Computed values

InGa4BAs6 (P-4m2), neutral B-on-As antisite (next to 2 Ga and 2 In), 24-atom cell, from the pure elements by PET-OMat-S (machine-learned potential) => formation energy E_f 2.4 eV
wurtzite-stannite Cu₂HgS₄Si by r2SCAN => formation energy per atom -0.5 eV per atom
Ag2ZnSiS2Te2 (Fmm2) by HSE06 => formation energy per atom -0.4 eV per atom
TiSi2-type Al₂Ru, substitutional Fe impurity at the Ru site (Fe(Ru)), substituted fraction x = 1/16 by PBEsol => calculated energy of the lowest unoccupied state relative to the highest occupied state 0.061 eV
tetragonal Al₄MgPd₅(101) (No. 123), thickness t = 8.9 Å by r2SCAN+SOC => electron work function 4.1 eV
orthorhombic CaIn₃Pd₄Sr₂ (No. 21), substitutional Ba impurity at the Sr site (Ba(Sr)), substituted fraction x = 1/6 by HSE06 => density of states within about 0.4 eV of the Fermi energy 0.454 states/eV per atom
rhombohedral NaSSeY(112̄0) (No. 160), thickness t = 8.0 Å by HSE06 => calculated lowest direct bandgap 3.188 eV
cubic Pd(111) (No. 225), thickness t = 13.4 Å by r2SCAN => mean nearest-neighbor separation 2.760 angstrom, separation of the film's two opposite outermost atomic planes 11.28 angstrom, minimum nearest-neighbour distance 2.757 angstrom
tetragonal In₅MgNi (No. 123) by r2SCAN+SOC => density of states within about 0.4 eV of the Fermi energy 0.402 states/eV per atom
tetragonal Al₂CaTe₄ (No. 97) by PET-MAD-S 1.6 (machine-learned potential) => mean atomic volume 32 A^3/atom
monoclinic Ag₅Zr (No. 12) by PBEsol => θD from elastic constants 252.6 K
TaSnSSe3, Bi substituting for Se (next to 1 Sn and 2 Ta) in a sheet, 16.7% Bi by r2SCAN => density of states within about 0.4 eV of the Fermi energy 0.247 states/eV per atom
Mn2Rh3Ge (P-3m1) by mBEEF => density of states within about 0.4 eV of the Fermi energy 0.342 states/eV per atom, near-EF spin polarization 62.00 %, max. atomic spin moment ms 3.909 μ_B
trigonal Ba₂Sb₂Sr (No. 164), substitutional Bi impurity at the Sb site (Bi(Sb)), substituted fraction x = 1/12 by LDA (remark: doubtful: it includes the strain energy of another functional's geometry) => substitution energy 0.3 eV
hexagonal C₂Hf₄InZn (No. 187), substitutional Ge impurity at the In site (Ge(In)), substituted fraction x = 1/4 by SCAN+rVV10 => density of states within about 0.4 eV of the Fermi energy 0.437 states/eV per atom
CsKNa2Te2 (P-3m1), (10-10) surface, 18.5 Å film by HSE06 => calculated lowest direct bandgap 1.997 eV